Computed values

Crystal	Space group	System	Theory	Remark	Result
the gas-phase ion-pair formation e⁻ + TiCl3(OEt) → TiCl3⁻ + OEt⁺ (rearranged) + e⁻	-	-	PBE0-D3(BJ)//ωB97X-D3(BJ)	not checked against measurements	thermochemical threshold Eth(0 K) 8.26 eV
gallium- and tantalum-codoped Hf0.5Zr0.5O2, space group Pbcn (No. 60), cation-site fractions 12.5% Ga and 12.5% Ta	-	fully relaxed Hf12Zr12Ga4Ta4O64 supercell, one special quasi-random structure	r2SCAN+rVV10	not checked against measurements	energy relative to the polar orthorhombic Pca2_1 phase 17.4 meV per formula unit
N on O's site in amorphous In-Ga-Zn oxide (In:Ga:Zn = 3:1:1)	-	at an O site originally bonded to Ga at 1.83 Å, In at 2.07 Å, In at 2.20 Å	HSE06	a learned potential made the glass; not checked against measurements, and a related check on crystals missed; one site in one model	V_O filling energy per ½N2 (charge 0 vacant, -1 occupied, εF at the CBM, negative if energy is released) 1.53 eV; V_O filling energy per ½N2 (charge +2 vacant, -1 occupied, εF at the CBM, negative if energy is released) 1.39 eV
Re adatom on free-standing graphene with a 21.8° tilt grain boundary of pentagon-heptagon pairs	-	-	RPBE on r2SCAN+rVV10 geometries	the same calculation in r2SCAN+rVV10 missed its lab check	relative energy of the deepest site (zero: adatom on pristine sheet) -0.44 eV; ETS for penetration vs. adatom on the pristine sheet 2.01 eV
silicon (Si)	Fd-3m, cubic	ordered alloy with Al on 1 of 16 Si sites, charge-neutral Si15Al cell with F-43m symmetry	PBEsol	-	average lattice constant a (per host unit cell) 5.467 Å
hydroxylated β-Ga2O3(010) surface with 5.8 terminal and 5.8 bridging OH groups per nm²	-	band of the bend of OH bonded to two Ga (the 2nd highest in wavenumber of 6 such; 4 modes per cell), cell covering 1.4 square nanometres	PBEsol	such values missed their lab check in r2SCAN+rVV10	harmonic freq. (intensity-weighted avg.) 1216 cm^-1
CH3C(O)CCHC(CCH)CH(C)CH2 adsorbate on Ru(10-15)	-	-	rev-vdW-DF2	-	d_min(C–Ru), adsorbate C to surface Ru 1.95 Å; d_min(H–Ru), adsorbate H to surface Ru 1.98 Å; d_min(O–Ru), adsorbate O to surface Ru 1.99 Å; maximum C–C bond distance in the adsorbate 1.53 Å; internal C-H bond length of the adsorbate 1.16 Å; internal C-O bond length of the adsorbate 1.34 Å
TiFe	Pm-3m, cubic	at the r2SCAN equilibrium geometry	HSE06	-	mean Fermi velocity vF 6.65 ×10⁵ m/s
polar orthorhombic (Pca21) ZrO2 with La on 6.25% of the cation sites, Ti on 3.12% of the cation sites and compensating vacancies on 1.56% of the O sites	-	stress-free, one quasi-random Zr29La2TiO63 cell, lowest unconstrained path found for polarization reversal in 32 formula units	r2SCAN+rVV10	not checked against measurements	transition-state energy for polarization switching, relative to the initial polar state 14.4 meV per formula unit
amorphous InGaZnO4 generated with a cooling rate of 3 K/ps	-	Ga atom (neighbours O at 1.78, 1.80 and 1.81 Å; nearest metal Ga at 2.58 Å; 1.83 Å from the defect) at an O vacancy (charge +1; the missing O was bonded to 3 Ga; nearest metals Ga at 1.8 Å, Ga at 2.0 Å, Ga at 2.4 Å, Ga at 2.8 Å and Zn at 3.4 Å)	r2SCAN	a learned potential made the glass; this form is never the stable one in HSE06	Ns↑ − Ns↓ in the atom's PAW sphere 0.009 electrons; l = 1 projected spin population in the atom's PAW augmentation sphere 0.052 electrons; atomic d spin population ρd within the PAW radius 0.027 electrons
monoclinic HfO2	P21/c	Co on Hf's site, charge -1, spin 2, about C1 symmetry, nucleus: Hf with 7 O at 2.04 to 2.26 Å, 3.81 Å from the atom with the most spin	HSE06	hardly checked against measurements for such a metal; the isotropic part lacks core polarization	¹⁷⁷Hf A-tensor eigenvalue of smallest magnitude 5.60 MHz; principal component of A(¹⁷⁷Hf) with the second-largest magnitude 5.65 MHz; largest-magnitude principal value of the ¹⁷⁷Hf hyperfine tensor 7.20 MHz
gallium nitride (GaN)	-	nitrogen-boron pair (N_i–B_Ga), charge 0, spin 1/2, about Cs symmetry, nucleus: Ga with 4 N at 1.94 to 1.97 Å, 4.28 Å from the atom with the most spin, mean of 2 alike	HSE06	-	⁶⁹Ga nuclear quadrupole coupling eQV_zz/h 5.29 MHz; EFG asymmetry parameter η 0.63; integrated spin magnetization in the atom's Voronoi volume 0.003 electrons; Ns↑ − Ns↓ in the atom's PAW sphere 0.001 electrons; local p-channel spin population (PAW-sphere projection) 0.002 electrons
gas-phase reaction e + Zn(OH)2 → OH⁺ + Zn(OH) + 2e	-	-	r2SCAN-D4//ωB97X-D3(BJ)	not checked against measurements	thermochemical threshold Eth(0 K) 17.08 eV
amorphous Si2N2O surface terminated with 1.7 NH2, 3.4 OH and 3.4 NH groups per nm²	-	reaction O-H* + AsH3 → O-AsH2* + H2, cell footprint 1.18 nm²	r2SCAN+rVV10	one patch of a glass that a learned potential made; the slab has a lower form	H-H separation at the saddle point (bond formed in the reaction) 1.36 Å; As–O separation at the saddle point for the bond that forms 2.01 Å; dTS(O–H) of the bond cleaved in the reaction 1.04 Å; dTS(As–H) of the bond cleaved in the reaction 2.04 Å; lower limit of the transition-state imaginary frequency 612 cm^-1
atomic F adsorbed on Si-terminated C49-TiSi2(021) (axes a < c < b)	-	-	rev-vdW-DF2	-	d_min(F–Si), adsorbate F to surface Si 1.72 Å; d_min(F–Ti), adsorbate F to surface Ti 2.27 Å
4H-silicon carbide	-	phosphorus interstitial defect, 4H structure, net charge +3	HSE06	from a small supercell, whose images affect the defect strongly	on-site spring constant k_min of phosphorus in the most compliant direction 22.9 eV/Å²; intermediate principal on-site spring constant k_mid of phosphorus 27.8 eV/Å²; on-site IFC of P (stiffest axis) 27.8 eV/Å²